We ran DFT-PBEsol on MnFe2SiGe (Pm) and found that its energy of formation is -0.25 eV/atom.
We ran rev-vdW-DF2 on indium gallium sulfide (InGaS3) (#36) (-1% strain applied along the [001] axis) and found that its mean electron mass is 0.19 m_e.
When Mo4CrMn3 (P4/mmm) is calculated with PET-OMat-S (machine-learned potential), the shear modulus (Hill average) is 72.64 GPa, the Young's modulus (Hill average) is 194.9 GPa, the elastic constant C11 is 294.1 GPa, the elastic constant C12 is 163.6 GPa, the elastic constant C13 is 157.9 GPa and the elastic constant C33 is 299.3 GPa.
We ran hybrid DFT (HSE06) on WSn2 intermetallic (#70) and found that its calculated band gap is 0.00 eV.
When Bi2O2Se (I4/mmm) (+0.75% shear strain between [001] and [100]) is calculated with vdW-DF2, the energy relative to the unstrained cell is 0.008 meV/atom and the shear stress is 0.021 GPa.
When strontium silver sulfide (SrAg2S2) (#164) is calculated with DFT (r2SCAN), the volume is 22.3 Å³/atom.
We ran hybrid DFT (HSE06) on thallium zinc iodide (TlZnI3) (#12) and found that its onset of strong absorption (10 per μm) is 4.003 eV, its reflectance at 589 nm is 15.54 %, its refractive index at 589 nm is 2.302, its extinction coefficient at 589 nm is 0.000, its refractive index at 193 nm is 1.677 and its extinction coefficient at 193 nm is 1.605.
We ran hybrid DFT (HSE06) on Ti2RuNiBi2 (I-42d) and found that its density is 9.805 g/cm³, its mean distance to the nearest neighbour is 2.593 Å, its lattice constant a is 6.117 Å, its lattice constant c is 12.19 Å and its mean distance from the Ti site to its 4 nearest neighbours is 2.647 Å.
We ran DFT-PBEsol on Co3Ni (I4/mmm) and found that its density is 9.424 g/cm³, its mean distance to the nearest neighbour is 2.439 Å, its lattice constant a is 3.471 Å, its lattice constant c is 13.78 Å and its mean distance from the Co site to its 12 nearest neighbours is 2.448 Å.
When aluminum sulfide (Al2S3) (#33) is calculated with hybrid DFT (HSE06), the calculated smallest direct gap is 2.904 eV and the median energy of the optical transitions is 7.468 eV. In experiments on Al2S3 (P61), the band gap is 4.1 eV.
When rubidium silver chromium iodide (Rb2AgCrI6) (#164) (collinear AFM, moments changing sign from one (10-10) plane to the next) is calculated with hybrid DFT (HSE06), the largest spin moment on one atom is 3.257 μB.
When Co2ZrSi2 (I4/mmm) (+3% biaxial strain in the (100) plane, other dimensions held) is calculated with DFT (r2SCAN), the mean distance to the nearest neighbour is 2.389 Å, the shortest distance from Co to its first shell of neighbours is 2.252 Å and the longest distance from Co to its first shell of neighbours is 2.277 Å.